DFT results

crystal & space group & case & method & result \\
\hline
TiAgAl$_3$ & P3m1 & - & HSE & lowest q = 0 optical phonon frequency ν$_{opt}$ (minus sign if imaginary) 125.5 cm-1 \\
CaCoRuGe$_2$ & I$\bar{4}$m2 & - & GGA-PBEsol & lowest q = 0 optical phonon frequency ν$_{opt}$ (minus sign if imaginary) 133.6 cm-1; phonon resistivity ρ$_{ph}$ perpendicular to c at T = 300 K 32.51 uOhm cm; phonon-limited resistivity along the c axis at 300 K 18.87 uOhm cm; λ 0.318; 300 K electron mean free path 6.066 nm \\
CdZnGe$_2$Sb$_4$ & I$\bar{4}$ & - & r²SCAN & lowest q = 0 optical phonon frequency ν$_{opt}$ (minus sign if imaginary) 44.55 cm-1 \\
LaBiO2S & P3m1 & - & r²SCAN & lowest q = 0 optical phonon frequency ν$_{opt}$ (minus sign if imaginary) 71.45 cm-1 \\
MgSc3Cu2 & P4/mmm & - & GGA-PBEsol & lowest q = 0 optical phonon frequency ν$_{opt}$ (minus sign if imaginary) 90.54 cm-1; phonon resistivity ρ$_{ph}$ perpendicular to c at T = 300 K 30.40 uOhm cm; phonon-limited resistivity along the c axis at 300 K 44.90 uOhm cm; λ 0.405; 300 K electron mean free path 4.709 nm \\
CsTlIn$_2$Cl$_4$ & P2/m & - & AM05 & lowest q = 0 optical phonon frequency ν$_{opt}$ (minus sign if imaginary) -50.30 cm-1 \\
ZnLaAg$_2$ & R$\bar{3}$m & - & WC & lowest q = 0 optical phonon frequency ν$_{opt}$ (minus sign if imaginary) 56.35 cm-1 \\
Lu$_3$ScTe$_3$O$_4$ & Amm2 & - & GGA-PBEsol & lowest q = 0 optical phonon frequency ν$_{opt}$ (minus sign if imaginary) 18.54 cm-1 \\
Cd$_2$Ge$_2$BiAs$_3$ & C2 & - & PET-MAD-S 1.6 (machine-learned potential) & lowest q = 0 optical phonon frequency ν$_{opt}$ (minus sign if imaginary) 38.47 cm-1 \\
Ag2MgGeSeTe3 & Cm & - & r²SCAN & lowest q = 0 optical phonon frequency ν$_{opt}$ (minus sign if imaginary) 32.61 cm-1 \\
K$_2$FeGeTe$_4$ & I$\bar{4}$2m & +0.5% axial strain in the [001] direction & GGA-PBEsol & lowest q = 0 optical phonon frequency ν$_{opt}$ (minus sign if imaginary) 43.27 cm-1 \\
silica & Pna2$_1$ & - & r²SCAN & lowest q = 0 optical phonon frequency ν$_{opt}$ (minus sign if imaginary) 101.5 cm-1 \\